Calculated properties

formula & symmetry & system & theory & remark & result \\
\hline
Mn3Rh2Pt & P-3m1 & - & PBEsol & - & mean density of states in a window of roughly ±0.4 eV centred on E_F 0.637 states/eV per atom; spin polarisation in the vicinity of the Fermi level 53.27 %; VRH shear modulus G 89.27 GPa; aggregate Young's modulus Y (VRH) 233.2 GPa; elastic stiffness c11 332.9 GPa; elastic stiffness c12 143.1 GPa \\
PuH₃ (plutonium trihydride) & P6₃/mmc & point defect C_H (9-fold site), dopant: C, 5.56% & PBEsol & not the ground state & mean density of states in a window of roughly ±0.4 eV centred on E_F 1.318 states/eV per atom; spin polarisation in the vicinity of the Fermi level 97.15 %; total spin moment per cell 26.9 μ_B; largest atomic spin magnetic moment 3.908 μ_B \\